Computed values

Formula; Space group; Method; E_form [eV atom⁻¹]; expt.
chalcopyrite zinc tin phosphide; I4̄2d, no. 122; r2SCAN0; -0.30; formation enthalpy = -86.6 kJ/mol